Computed values

PET-OMat-S (machine-learned potential) predicts that Mn₃Pt (Pm-3m) (remark: not the ground state) has a Hill shear modulus of 86.02 GPa, a modulus of elasticity (Hill average) of 226.7 GPa, a C11 of 281.2 GPa, a C12 of 170.2 GPa, a C44 of 115.3 GPa and a Poisson's ratio (Hill) of 0.318.
PET-OMat-S+D3(BJ) (machine-learned potential) gives zinc-blende CdS (F-43m) a Hill shear modulus of 17.19 GPa, a modulus of elasticity (Hill average) of 46.89 GPa, a C11 of 70.35 GPa, a C12 of 51.19 GPa, a C44 of 25.40 GPa and a Poisson's ratio (Hill) of 0.364. In experiments on CdS (P63mc), the Young's modulus is 45 GPa and the Poisson's ratio is 0.38. In experiments on CdS (hexagonal, P63mc), the shear modulus is 15 GPa (293 K, polycrystal average from single-crystal data).
PBEsol gives ordered In₀.₅Al₀.₅P₀.₅Sb₀.₅ (Pmm2) (on the lattice of InGaPSb) a Hill shear modulus of 29.39 GPa, a modulus of elasticity (Hill average) of 75.96 GPa, a Poisson's ratio (Hill) of 0.292, a polycrystalline longitudinal sound velocity of 4.690 km/s and an isotropic aggregate VS of 2.540 km/s.
PET-OMAD-S (machine-learned potential) gives wurtzite CdTe a Hill shear modulus of 13.06 GPa, a modulus of elasticity (Hill average) of 35.38 GPa, a C11 of 57.73 GPa, a C12 of 33.81 GPa, a C13 of 28.13 GPa and a C33 of 69.25 GPa. Measurements on CdTe (F-43m) find a shear modulus of 14 GPa (polycrystal, 298 K) and a Young's modulus of 38.4 GPa.
PET-OMAD-S+D3(BJ) (machine-learned potential) predicts that ordered Al₁.₅Ga₁.₅As₂Bi (Cm) has a Hill shear modulus of 28.95 GPa, a modulus of elasticity (Hill average) of 74.84 GPa, a Poisson's ratio (Hill) of 0.292, a polycrystalline longitudinal sound velocity of 4.172 km/s, an isotropic aggregate VS of 2.260 km/s and a Debye temperature ΘD from the average sound velocity of 258.2 K.
MACE-MPA-0 (machine-learned potential) gives Sr2RuSnO6 (P4/mmm) (remark: not the ground state) a Hill shear modulus of 72.84 GPa, a modulus of elasticity (Hill average) of 188.5 GPa, a C11 of 257.5 GPa, a C12 of 103.3 GPa, a C13 of 97.56 GPa and a C33 of 260.2 GPa.
MACE-MPA-0 (machine-learned potential) predicts that Sr₂RhO₂S₂ (I4/mmm) has a Hill shear modulus of 25.51 GPa, a modulus of elasticity (Hill average) of 67.40 GPa, a C11 of 119.3 GPa, a C12 of 88.99 GPa, a C13 of 30.16 GPa and a C33 of 74.29 GPa.
PBE gives LaAuTi₂O₆ (P4/mmm) a Hill shear modulus of 62.12 GPa, a modulus of elasticity (Hill average) of 167.6 GPa, a C11 of 307.1 GPa, a C12 of 100.4 GPa and a C13 of 142.1 GPa.
PBE+D3(BJ) gives In₃P₂As (P3m1) a Hill shear modulus of 29.17 GPa, a modulus of elasticity (Hill average) of 75.46 GPa, a C11 of 106.3 GPa, a C12 of 41.89 GPa and a C13 of 34.19 GPa.
MACE-MPA-0+D3(BJ) (machine-learned potential) gives ordered Cd₀.₅Hg₀.₅S (Cm) a Hill shear modulus of 12.52 GPa, a modulus of elasticity (Hill average) of 34.97 GPa, a Poisson's ratio (Hill) of 0.396, a polycrystalline longitudinal sound velocity of 3.462 km/s, an isotropic aggregate VS of 1.434 km/s and a Debye temperature ΘD from the average sound velocity of 163.7 K.
PET-OMat-S (machine-learned potential) gives Pt₈In₂Se (P4/mmm) a Hill shear modulus of 38.11 GPa, a modulus of elasticity (Hill average) of 105.9 GPa, a C11 of 207.5 GPa, a C12 of 154.0 GPa, a C13 of 137.7 GPa and a C33 of 171.6 GPa.
PBE predicts that KSbS₂ (R-3m) has a Hill shear modulus of 23.87 GPa, a modulus of elasticity (Hill average) of 59.63 GPa, a C11 of 77.22 GPa, a C12 of 20.39 GPa and a C13 of 24.08 GPa.
PET-OMat-S (machine-learned potential) gives RuCoGa₂ (P4/mmm) a Hill shear modulus of 77.26 GPa, a modulus of elasticity (Hill average) of 202.5 GPa, a C11 of 255.5 GPa, a C12 of 136.7 GPa, a C13 of 134.6 GPa and a C33 of 280.2 GPa.
PET-OMat-S (machine-learned potential) gives Li₅HfP₃ (C2/c) a Hill shear modulus of 31.62 GPa, a modulus of elasticity (Hill average) of 77.23 GPa, a Poisson's ratio (Hill) of 0.221, a polycrystalline longitudinal sound velocity of 5.244 km/s, an isotropic aggregate VS of 3.137 km/s and a Debye temperature ΘD from the average sound velocity of 397.5 K.
SevenNet-l3i5 (machine-learned potential) gives ZnSnAs2 (P-4m2) a Hill shear modulus of 19.20 GPa, a modulus of elasticity (Hill average) of 51.13 GPa, a ΔE (vs. I-42d phase) of 3.93 meV per atom, a Poisson's ratio (Hill) of 0.332, a polycrystalline longitudinal sound velocity of 3.814 km/s and an isotropic aggregate VS of 1.914 km/s. In the lab, ZnSnAs2 (I-42d) shows a Young's modulus of 97.7 GPa and a transverse speed of sound of 2.49 km/s.
PBEsol gives fcc Fe (remark: not the ground state; doubtful) a Hill shear modulus of 189.1 GPa, a modulus of elasticity (Hill average) of 468.5 GPa, a C11 of 453.1 GPa, a C12 of 222.1 GPa, a C44 of 263.1 GPa and a Poisson's ratio (Hill) of 0.239. Experiment gives it a Young's modulus of 120 GPa (austenite (fcc), 1185 K, dynamic technique), a C11 of 154 GPa (fcc, 1428 K), a C12 of 122 GPa (γ (fcc), single crystal, 1428 K, adiabatic, approximate) and a C44 of 77 GPa (fcc, 1428 K). Experiment gives Fe (Im-3m) a shear modulus of 83 GPa (298 K). Experiment gives Fe (bcc, Im-3m) a Poisson's ratio of 0.3.